DFT results

compound, space group, system, method, remark, result
KInO2, P63/mmc, -, PBEsol, -, frequency of the lowest Γ-point optical mode (negative values denote imaginary frequencies) 54.06 1/cm; average ε_∞ 3.931; n_∞ (orientational average) 1.983; optical anisotropy Δn (n_e − n_o) -0.178
Ba3Ca, P4/mmm, on the lattice of Ba3Sr, WC, -, average Fermi velocity 2.836 10⁵ m/s
Hf₂TaSe₄Te₂, P3m1, [11̄00] axis strained uniaxially by +1%, v2-sregTM, -, density of electronic states g(E) within roughly 0.2 eV on either side of the Fermi level 0.376 states/eV per atom
Rb₃P, P6₃/mmc, -, MACE-MPA-0 (machine-learned potential), -, B_0 14 GPa
Rb₂LuScS₄, P2/m, -, r2SCAN+D3(BJ)-ATM, doubtful, average electron effective mass 0.64 m_e
Hg₆S₃Se₂Te, P3m1, at the lattice parameters of Cd₆S₃Se₂Te, HISS, -, computed bandgap energy 0.00 eV
GeSi2, Imma, -1% biaxial strain in the (001) plane, LDA, -, energy difference ΔE with respect to the unstrained lattice 2.147 meV per atom; half-trace of the in-plane stress tensor (compression negative) -1.681 GPa
CsRb₃Se₂, P4̄m2, -, LDA, doubtful: it includes the strain energy of another functional's geometry, heat of formation -1.09 eV per atom
NiAl₄Si, P4/mmm, -, LAK, -, heat of formation -0.18 eV per atom
RbK₃Na₄S₄, I4mm, -, TASK, -, computed bandgap energy 5.45 eV
PbCdSSe, R3m, -, LDA, -, reciprocal of the direction-averaged inverse hole effective mass 0.423 m_e
CaLa2Zn, P4/mmm, +0.8% biaxial strain in the (100) plane, MS-PBEl, -, volume per atom 34.2 Å³ per atom
CdHg₄SSeTe₃, Cm, -, PET-MAD-S 1.6+D3(BJ) (machine-learned potential), -, volume per atom 31.5 Å³ per atom
HfZrN₂O, I4mm, -, PBEsol, without LO-TO splitting, highest-frequency Γ mode without LO–TO splitting 785 1/cm
InAl₃N₂Sb₂, Cm, -, r2SCAN, -, average Sb-site bond length (4 nearest neighbors) 2.934 Å
TaN, Pm3̄m, -, LDA, -, density of electronic states g(E) within roughly 0.2 eV on either side of the Fermi level 0.726 states/eV per atom
A15 Zr₃Sn, -, -, rev-vdW-DF2, -, density of electronic states g(E) within roughly 0.2 eV on either side of the Fermi level 1.403 states/eV per atom
Ti₂Ge, P4/nmm, -, r2SCAN, -, unit-cell edge length a 3.697 Å; lattice constant c 7.129 Å; theoretical density 5.738 g/cm^3; mean nearest-neighbor separation 2.627 Å
ZrCu2Ga, Fm-3m, -, r2SCAN, -, density of electronic states g(E) within roughly 0.2 eV on either side of the Fermi level 0.278 states/eV per atom; average Fermi velocity 7.955 10⁵ m/s
Ba4BiTaO8, Cmmm, -, r2SCAN+D3(BJ), -, volume per atom 17.6 Å³ per atom
CdZn₅S₄Se₂, P3m1, under an applied pressure of 2 GPa, GLLB-SC, -, computed minimum direct band gap 2.638 eV
PrNiC₂, Amm2, -, r2SCAN, -, total magnetic moment per atom 0.63 μB per atom
AsNO, P3₂, -, MS1, -, heat of formation -0.14 eV per atom
In₇As₄Sb₃, R3m, -, LDA, doubtful: it includes the strain energy of another functional's geometry, heat of formation -0.14 eV per atom
TiSi, P4/mmm, -, PBEsol, -, resistivity–mean free path product in the basal plane 9.911 10⁻¹⁶ Ω m²; (ρλ)_c 8.619 10⁻¹⁶ Ω m²
K6B2AsP3, P1, -, PBEsol, -, longitudinal sound velocity v_l (polycrystalline) 3.847 km/s; transverse wave speed c_T in a polycrystalline solid 1.987 km/s; Debye temperature Θ_D from the average sound velocity 216.5 K
In₃B₂P₂As₃, R3m, -, r2SCAN, -, heat of formation 0.09 eV per atom
Y₂Cu₂Ga, Cmmm, -, HSEsol, -, volume per atom 19.6 Å³ per atom
PbCl2, P21/m, +0.5% biaxial strain in the (100) plane, LAK, -, energy difference ΔE with respect to the unstrained lattice 0.125 meV per atom; half-trace of the in-plane stress tensor (compression negative) 0.163 GPa
BaSrSc2Te6, Cm, -, LDA, doubtful: it includes the strain energy of another functional's geometry, "E_mix (ref. BaScTe₃ and SrScTe₃, both C2/m) 4.072 meV per atom"
Ca₄PbTe₅, I4/mmm, -, PET-OMAD-S (machine-learned potential), -, volume per atom 31.7 Å³ per atom
Nb₅Mo, Cmmm, "[010] axis strained by -3.6%, remaining dimensions unchanged", PBEsol, -, frequency of the lowest Γ-point optical mode (negative values denote imaginary frequencies) 127.9 1/cm